orthorhombic HfZrO3Te (space group Pmm2, No. 25) by PBE+D3(BJ) → length of lattice vector a 3.254 Å, b lattice parameter 3.990 Å, unit-cell edge length c 8.146 Å, density ρ 6.992 g/cm³, average distance from each atom to its closest neighbor 2.174 Å, mean interlayer spacing ⟨d⟩ 8.146 Å
rhombohedral Pd4Al3Ge (space group R3, No. 146) by PBE (remark: doubtful) → D(E) averaged from about 0.4 eV below to about 0.4 eV above EF 0.222 states/eV per atom
Sc6AlInN8 (space group Pm) by PET-OMat-S+D3(BJ) (machine-learned potential) → bulk elastic modulus 205 GPa
monoclinic Ge2BiSb3Te8 (space group Pm, No. 6), neutral antimony vacancy (V_Sb) (next to 3 Sb and 3 Te), 28 atoms per supercell, pure elements as reference by AM05 (remark: doubtful: it includes the strain energy of another functional's geometry) → defect formation energy 0.80 eV